First-principles data

Within MACE-MPA-0 (machine-learned potential), TaWMo2C4 in P3m1 (at 1.5 GPa) is found to have a volume of 10.6 Å³/atom.
stannite-type SnZnCu<sub>2</sub>Se<sub>4</sub> (+4.5% [110]/[001] shear strain) was studied in DFT-PBEsol, where its energy relative to the unstrained cell equals 5.020 meV/atom and its shear stress equals 1.580 GPa.
MnGe<sub>4</sub>Te<sub>5</sub> in I4, no. 79 was studied in DFT-PBEsol (remark: not the ground state; without LO-TO splitting), where its highest zone-center phonon frequency equals 144 cm-1.
Within DFT-PBEsol, Zn<sub>6</sub>AgNiRh<sub>4</sub> in I4/mmm, no. 139 is found to have a density of states within about 0.4 eV of the Fermi level of 0.456 states/eV per atom.
Within PET-OMat-S (machine-learned potential), ZnMgCo<sub>4</sub>Hf<sub>2</sub> in Amm2, no. 38 is found to have a formation energy of -0.25 eV/atom.
AgCuSc<sub>2</sub>O<sub>4</sub> in C2/m, no. 12 (pressurized to 4.5 GPa) was studied in DFT-PBEsol, where its volume equals 12.7 Å³/atom.
Na4Ag2I5Cl in C2/m was studied in AM05 (remark: doubtful: it includes the strain energy of another functional's geometry), where its formation energy equals -1.10 eV/atom.
Within DFT-r2SCAN, Zn<sub>3</sub>MgO<sub>4</sub> in Pmc2<sub>1</sub>, no. 26 (+3% [010]/[001] shear strain) is found to have a mean electron effective mass of 0.25 m_e.
SnIrMnZr in F-43m, no. 216 (fixed TiMnIrSn cell) was studied in DFT-PBEsol, where its net magnetic moment equals 0.00 μB/atom.
In<sub>3</sub>MgBa in I-4m2, no. 119 (+1.5% axial strain in the [100] direction) was studied in AM05, where its density of states within about 0.2 eV of the Fermi level equals 0.335 states/eV per atom, its energy relative to the unstrained cell equals 1.148 meV/atom and its uniaxial stress, positive in tension equals 0.835 GPa.
HfVPtS6 in Cm was studied in r²SCAN+rVV10, where its density equals 5.744 g/cm³, its mean distance to the nearest neighbour equals 2.386 Å, its lattice constant a equals 13.13 Å, its lattice constant b equals 3.480 Å, its lattice constant c equals 8.146 Å and its β of the conventional cell equals 106.7 °.
Within DFT-PBEsol, NiRu<sub>2</sub>FeLa<sub>2</sub> in C2/m, no. 12 is found to have a volume of 17.2 Å³/atom.